DFT results

crystal & space group & functional & computed difference between the direct and fundamental band gaps (GLLB-SC) [eV] \\
\hline
orthorhombic Ag3 As1 S4 & Pmn2₁ & GLLB-SC & 0.00 \\
monoclinic O6 Si1 Zn4 & P2₁ & GLLB-SC & 0.04 \\
molybdomenite (PbSeO₃) & - & GLLB-SC & 0.00 \\